DFT results

1. Cu₄PtYb in F4̄3m, cubic: r2SCAN volume 14.1 Å³ per atom
2. strontium metatantalate (SrTa₂O₆) in Aea2, orthorhombic: HSE06, of the electrons alone, at long wavelengths double refraction 0.065, RI 1.931